Computed values

[PET-OMat-S (machine-learned potential)] Ba₃LaAs₂ (C2/m), cadmium-on-arsenic substitution, site fraction 1/10: substitution energy E_sub = 2.54 eV
[r2SCAN+D3(BJ)] Zn2ZrTiO6 (C2/m): reciprocal of the direction-averaged inverse hole effective mass = 0.922 mₑ
[PBEsol] Ba₂NbTiO₆ (P4/mmm): electronic density of states near the Fermi level (within about 0.4 eV) = 0.214 states/eV per atom
[revPBE] ZrW₂ (Fd-3m), neutral vacant zirconium site, W-rich environment, 24 atoms per supercell (remark: doubtful: it includes the strain energy of another functional's geometry): formation energy E_f = 5.71 eV
[HSE06@PBE] Rb₃InS₃ (C2/m), neutral vacant indium site, periodic cell with 28 atoms: calculated max. energy gap near E_F = 2.169 eV, calculated energy gap between occupied and unoccupied states = 1.012 eV, M_tot per cell = 0.996 μB, maximum spin magnetic moment on a single atom = 0.209 μB
[rev-vdW-DF2] 2H-tungsten(IV) selenide (P6₃/mmc): mean nearest-neighbour distance = 2.544 Å, unit-cell parameter a = 3.302 Å, unit cell dimension c = 13.11 Å, average bond length from Se to its 3 closest atoms = 2.544 Å [lab value: a = 3.28 Å]
[LDA] FeCo₃PtNi₃ (Pmm2), iridium-on-cobalt substitution (site 2 of 2), doped with 16.7% iridium: electronic density of states near the Fermi level (within about 0.4 eV) = 1.329 states/eV per atom, DOS spin polarization near E_F = -29.21 %, M_tot per cell = 17.2 μB, maximum spin magnetic moment on a single atom = 2.589 μB
[HSE06@PBE] SnGe₃O₈ (C222): calculated E_gap = 3.51 eV
[PBE] rutile TiO2 (P42/mnm), (110) surface, 12.9 Å film (remark: doubtful: it includes the strain energy of another functional's geometry): surface energy per unit area = 0.29 J m⁻² [lab value: TiO2 (rutile, P42/mnm): mean surface energy = 2.2 J/m² (calorimetry)]
[PBEsol] H-phase Ti₂AlC, neutral vacant aluminum site, periodic cell with 32 atoms: electronic density of states near the Fermi level (within about 0.4 eV) = 0.499 states/eV per atom
[r2SCAN] TiSi (titanium monosilicide) (Cmmm), hafnium-on-titanium substitution, doped with 25% hafnium: unit-cell parameter a = 3.750 Å, b = 4.350 Å, unit cell dimension c = 3.752 Å, average of the 12 shortest interatomic distances from the doping site = 2.815 Å, change in average atomic volume = 6.228 %
[MACE-MPA-0 (machine-learned potential)] Ge₃SnSi₂N₈ (C2): Voigt–Reuss–Hill shear modulus = 88.43 GPa, polycrystalline Young's modulus (Hill) = 228.8 GPa, Γ-point frequency of the computational cell's topmost phonon branch = 857.0 cm-1, enthalpy of mixing ΔH_mix from the C2 end members Ge₃Si₃N₈ and Ge₃Sn₃N₈ = 10.28 meV atom⁻¹